Computed values

formula, symmetry, case, theory, remark, formation energy [eV/atom]
Fe2 Pd8 Sb1, C2/m, -, PET-OMat-S (machine-learned potential), -, -0.20
S2 Se1 Sn2 Te1, Pm, "2D sheet, 1 layer thick", PBEsol+D3(BJ), doubtful: it includes the strain energy of another functional's geometry, -0.22
Ca1 Ga1 Ge1 Rh2, I4mm, -, r²SCAN+SOC, doubtful: it includes the strain energy of another functional's geometry, -0.83
Ga1 Rh1 Ru1 Zr1, F-43m, -, rev-vdW-DF2, doubtful: it includes the strain energy of another functional's geometry, -0.77
Hf2 N4 Zr1, Cmcm, -, DFT (PBEsol), -, -1.82
Al1 N1 Ti3, Cmcm, -, BEEF-vdW, -, -0.95
YAl5N6, P2/m, -, optB88-vdW, doubtful: it includes the strain energy of another functional's geometry, -1.43
Ag5 Au3 Cu1 Sn2, Cm, -, SG4, doubtful: it includes the strain energy of another functional's geometry, -0.01
Co4 Mn1, I4/m, -, PET-OMat-S (machine-learned potential), -, 0.06
Cr1 Ir4 Ti8 V3, Pm-3m, -, SOGGA11, doubtful: it includes the strain energy of another functional's geometry, -0.51
Pt3 Rh1, I4/mmm, -, DFT (PBEsol), -, -0.01
Hf1 N4 U3, Pm-3m, -, r2SCAN meta-GGA, doubtful, -1.56
Co4 Cu1, R-3m, -, MS-B86bl, doubtful: it includes the strain energy of another functional's geometry, 0.02
Cu2 S3 Si1, Imm2, -, DFT-LDA, doubtful: it includes the strain energy of another functional's geometry, -0.54
Al1 Cu5 Pt4, P-1, -, r²SCAN+SOC, doubtful: it includes the strain energy of another functional's geometry, -0.36
Sc4MnCrCo6, C2/m, -, BEEF-vdW, doubtful: it includes the strain energy of another functional's geometry, -0.19
monoclinic VTe2, C2/m, -, HSE06+D3(BJ), doubtful: it includes the strain energy of another functional's geometry, -0.47
Pd8 Ti2 V1, C2/m, -, DFT (PBEsol), -, -0.49
Ag5 Mg1 Pd6, Cmmm, -, DFT (PBEsol), -, -0.17
Al3 As4 Ga5 P4, P-1, -, DFT (PBEsol), -, -0.12
Pb1 S2 Se1 Sn2, Cmc21, -, MS0, doubtful: it includes the strain energy of another functional's geometry, -0.39
Hf2 Se7 Te3 Zr3, Cm, -, PET-OMat-S (machine-learned potential), doubtful: it includes the strain energy of another functional's geometry, -1.19
Cu3 Fr3 Sb2, R-3m, -, N12, -, -0.08
Be2 Hg1 S4 Zn1, Pm, -, PET-OMat-S (machine-learned potential), -, -0.72